Simulation summary

The band of the O-H stretch of OH bonded to Hf (the higher in wavenumber of 2 such; one mode per cell) at the reacting site after the step Hf-O-H* + SiMe3(NMe2) → Hf-O-SiMe3* + HNMe2 (earlier: HfCl4 binds at O-H and loses Cl as HCl, then H2O replaces the grafted group's Cl with OH, releasing HCl (three times)) on OH-terminated α-cristobalite SiO₂(101) with 4.9 single Si-OH groups per nm² (simulation cell of 1.6 nm²) was studied in GGA-PBEsol (remark: another conformer than in r2SCAN+rVV10; the product may have lower forms), where its average length of the bonds undergoing the stretching vibration equals 0.969 Å. The band of the Si-N stretch of NH2 bonded to Hf and Si (the lower in wavenumber of 2 such; one mode per cell) at the reacting site after the step N-H* + HfBr4 → N-HfBr3* + HBr on (0001) face of beta-Si₃N₄ carrying 6.0 NH₂ sites and 6.0 NH sites per nm² (simulation cell of 1.5 nm²) was studied in r2SCAN+rVV10 (remark: the product may have lower forms), where its average length of the bonds undergoing the stretching vibration equals 1.790 Å and its Cartesian interatomic force constant along the bond equals 12.7 eV/Å². The band of the Mo-Cl stretch of Cl bonded to Mo (mixed with the torsion of OH bonded to Si; skeletal bend at Mo bonded to Cl and three O; one mode per cell) at the reacting site after the step O-H* + MoO2Cl2 → O-MoO2Cl* + HCl on Si(111) with each topmost Si atom capped by a single OH group (simulation cell of 1.2 nm²) was studied in rev-vdW-DF2 (remark: an idealized termination; the product may have lower forms), where its average length of the bonds undergoing the stretching vibration equals 2.257 Å. The band of the O-H stretch of hydrogen-bonded OH bonded to two Hf (one mode per cell) at the reacting site after the step N-H* + SiMe3(NMe2) → N-SiMe3* + HNMe2 on monoclinic HfO₂(001) after amination, bearing bridging NH₂ at 3.8 nm⁻² and bridging OH at 3.8 nm⁻² (simulation cell of 1.1 nm²) was studied in GGA-PBEsol (remark: the product may have lower forms), where its average length of the bonds undergoing the stretching vibration equals 1.025 Å.